Computed values

ScInSb6Se8Te4, sheet / HSE06 hybrid DFT (remark: doubtful: it includes the strain energy of another functional's geometry) / energy of mixing from ScSb3Se4Te2 and InSb3Se4Te2 as such sheets: 2.157 meV/atom